Simulation summary

| Formula | Symmetry | Method | Result |
|---|---|---|---|
| GeSi3 | P-6m2 | HSE06 | calculated bandgap energy 0.91 eV |
| Be2F3I | Cm | r2SCAN+D3(BJ) | cell volume per atom 19.0 Å3/atom |